First-principles data

* WGeSi (110) surface (I4mm), 11.6 Å film: optB88-vdW electron work function 4.6 eV
* molybdenum diphosphide (MoP₂) (Cmc2₁), (010) facet, 22.3 Å film: revPBE electron work function 4.7 eV